DFT results

Formula	Case	Functional	Remark	Result
methylated a-SiO2 representing SiOCH, with surface densities of 2.8 nm⁻² for Si-CH3 and 1.4 nm⁻² for OH	HfCl4 adsorbed on a full inhibitor layer of acetic acid (bound by AcOH + OH* → C2H3O2* + H2O; 0.7 per nm²), slab cell with a surface area of 1.45 nm²	transition-state theory on rev-vdW-DF2//r²SCAN+rVV10	not checked against measurements; one patch of a glass that a learned potential made; the slab may have a lower form; with estimated vibrations	Arrhenius activation energy of molecular desorption (250 °C) 0.87 eV; log10 of the rate constant of molecular desorption in s⁻¹ (150 °C) 6.7; log10 of the rate constant of molecular desorption in s⁻¹ (250 °C) 8.7; log10 of the rate constant of molecular desorption in s⁻¹ (350 °C) 10.0
bare (0001) face of ruthenium	(1,3-cyclohexadiene)(p-cymene)ruthenium adsorbed on a full inhibitor layer of aniline (bound by aniline → C6H6N* + ½ H2; 1.9 per nm²), less one molecule per cell,, slab cell with a surface area of 1.57 nm²	transition-state theory on r²SCAN+rVV10	not checked against measurements; crowded by its periodic images; with estimated vibrations	Arrhenius activation energy of molecular desorption (250 °C) 2.92 eV; log10 of the prefactor of molecular desorption in s⁻¹ (250 °C) 19.7; log10 of the rate constant of molecular desorption in s⁻¹ (150 °C) -15.1; log10 of the rate constant of molecular desorption in s⁻¹ (250 °C) -8.4; log10 of the rate constant of molecular desorption in s⁻¹ (350 °C) -3.9
bare (110) face of tungsten	bis(ethylcyclopentadienyl)ruthenium adsorbed on a full inhibitor layer of acetylacetone (enol) (bound by Hacac → C5H7O2* + ½ H2; 2.7 per nm²), slab cell with a surface area of 1.48 nm²	transition-state theory on rev-vdW-DF2//r²SCAN+rVV10	not checked against measurements; with estimated vibrations	Arrhenius activation energy of molecular desorption (250 °C) 0.56 eV; log10 of the rate constant of molecular desorption in s⁻¹ (150 °C) 11.6; log10 of the rate constant of molecular desorption in s⁻¹ (250 °C) 12.9
a-Al2O3 (7.2 OH/nm²)	MoCl5 adsorbed on a full inhibitor layer of methanethiol (bound by MeSH + OH* → CH3S* + H2O; 4.5 per nm²), less one molecule per cell,, slab cell with a surface area of 1.11 nm²	transition-state theory on HSE06-D3(BJ)//r²SCAN+rVV10	not checked against measurements; one patch of a glass that a learned potential made; the slab has a lower form; with estimated vibrations	Arrhenius activation energy of molecular desorption (400 °C) 1.85 eV; log10 of the rate constant of molecular desorption in s⁻¹ (250 °C) 1.6; log10 of the rate constant of molecular desorption in s⁻¹ (400 °C) 5.6; log10 of the rate constant of molecular desorption in s⁻¹ (550 °C) 8.1
amorphous Si3N4 with 4.3×10¹⁴ cm⁻² NH2 and 4.3×10¹⁴ cm⁻² NH	(2,4-dimethylpentadienyl)(ethylcyclopentadienyl)ruthenium adsorbed on a full inhibitor layer of butanal (bound by butanal → C4H8O*; 0.9 per nm²), slab cell with a surface area of 1.16 nm²	transition-state theory on rev-vdW-DF2//r²SCAN+rVV10	not checked against measurements; crowded by its periodic images; one patch of a glass that a learned potential made; the slab has a lower form; with estimated vibrations	Arrhenius activation energy of molecular desorption (250 °C) 0.82 eV; log10 of the rate constant of molecular desorption in s⁻¹ (150 °C) 9.1; log10 of the rate constant of molecular desorption in s⁻¹ (250 °C) 11.0; log10 of the rate constant of molecular desorption in s⁻¹ (350 °C) 12.2
clean TiN(100) surface	bis(ethylcyclopentadienyl)ruthenium adsorbed on a full inhibitor layer of butanal (bound by butanal → C4H7O* + ½ H2; 5.6 per nm²), less one molecule per cell,, slab cell with a surface area of 1.78 nm²	transition-state theory on optB88-vdW//r²SCAN+rVV10	not checked against measurements; with estimated vibrations	Arrhenius activation energy of molecular desorption (250 °C) 0.73 eV; log10 of the rate constant of molecular desorption in s⁻¹ (150 °C) 9.5; log10 of the rate constant of molecular desorption in s⁻¹ (250 °C) 11.2; log10 of the rate constant of molecular desorption in s⁻¹ (350 °C) 12.3
bare Mo(110)	MoCl5 adsorbed on a full inhibitor layer of butanoic acid (bound by nPrCOOH → C4H7O* + O* + ½ H2; 3.9 per nm²), 1.54 nm² cell	transition-state theory on optB88-vdW//r²SCAN+rVV10	not checked against measurements; the adsorbed precursor is ionized, so this holds only at about one per cell; with estimated vibrations	Arrhenius activation energy of molecular desorption (400 °C) 1.13 eV; log10 of the rate constant of molecular desorption in s⁻¹ (250 °C) 5.9; log10 of the rate constant of molecular desorption in s⁻¹ (400 °C) 8.4; log10 of the rate constant of molecular desorption in s⁻¹ (550 °C) 9.9
amorphous HfO2 with 6.7 OH per nm²	H2O adsorbed on a full inhibitor layer of acetylacetone (enol) (bound by Hacac + OH* → C5H7O2* + H2O; 3.3 per nm²), 1.19 nm² cell	transition-state theory on rev-vdW-DF2//r²SCAN+rVV10	r2SCAN+rVV10 missed its lab check on layers' densities and losses; one patch of a glass that a learned potential made	Arrhenius activation energy of molecular desorption (250 °C) 0.69 eV; log10 of the rate constant of molecular desorption in s⁻¹ (150 °C) 7.9; log10 of the rate constant of molecular desorption in s⁻¹ (250 °C) 9.5; log10 of the rate constant of molecular desorption in s⁻¹ (350 °C) 10.5; log10 of the rate constant of molecular desorption in s⁻¹ (450 °C) 11.3
Cu2O(100) model of the Cu native oxide, with 5.6 bridging OH sites per nm²	MoCl5 adsorbed on a full inhibitor layer of acetic acid (bound by AcOH + OH* → C2H3O2* + H2O; 5.6 per nm²), slab cell with a surface area of 1.43 nm²	transition-state theory on optB88-vdW//r²SCAN+rVV10	not checked against measurements; its electronic state is in doubt; with estimated vibrations	Arrhenius activation energy of molecular desorption (400 °C) 0.87 eV; log10 of the rate constant of molecular desorption in s⁻¹ (250 °C) 8.3; log10 of the rate constant of molecular desorption in s⁻¹ (400 °C) 10.2; log10 of the rate constant of molecular desorption in s⁻¹ (550 °C) 11.4